First-principles data

Ti4GeN3 [P6_3/mmc] by HISS → N(E) within ~0.4 eV of E_F 0.349 states/eV per atom
Ag8Ni [I4/mmm], Ag-site Pd (Pd_Ag) (next to 10 Ag and 2 Ni), 1 out of 24 by DFT-PBEsol → N(E) within ~0.4 eV of E_F 0.505 states/eV per atom
BiCuSr [P4/nmm] by r2SCAN-L → N(E) within ~0.4 eV of E_F 0.145 states/eV per atom
AlNiSc [P31m], neutral Ni-site vacancy (V_Ni) (9-fold site), 27-atom supercell by r2SCAN+rVV10 → N(E) within ~0.4 eV of E_F 0.664 states/eV per atom
Cu11Ga3 [Pm] by HSEsol → N(E) within ~0.4 eV of E_F 0.232 states/eV per atom
Mn2FePtNi8 [Cm] by DFT-PBEsol → N(E) within ~0.4 eV of E_F 0.903 states/eV per atom, spin polarisation in the vicinity of the Fermi level -4.96 %, largest atomic spin magnetic moment 3.227 μ_B
Pt3Ba [C2/m], neutral Pt-site vacancy (V_Pt) (site 2 of 3), 36-atom supercell by DFT-HSE06 → N(E) within ~0.4 eV of E_F 0.414 states/eV per atom
Zr2S [Cmcm] by OFR2 (remark: doubtful: the average over energy may be far from the value at the Fermi level itself, and can even change the other way) → N(E) within ~0.4 eV of E_F 0.532 states/eV per atom
B2 cobalt monosilicide, Co-site Ta (Ta_Co), 1 out of 16 by DFT-r2SCAN → N(E) within ~0.4 eV of E_F 0.275 states/eV per atom, spin polarisation in the vicinity of the Fermi level -2.19 %, total spin moment m_s of the cell 11.88 μ_B, largest atomic spin magnetic moment 0.972 μ_B
Ba2GaAl [R3m], Cd substituting for Ga, 1 in 7 by r2SCAN+SOC → N(E) within ~0.4 eV of E_F 0.803 states/eV per atom
AlZnCuPd [P4mm], neutral Zn-site vacancy (V_Zn), 32-atom supercell by DFT-PBEsol → N(E) within ~0.4 eV of E_F 0.294 states/eV per atom
La2Ir4Sn3Ge [P-4m2], neutral Ir interstitial, 30-atom cell by DFT-PBEsol → N(E) within ~0.4 eV of E_F 0.513 states/eV per atom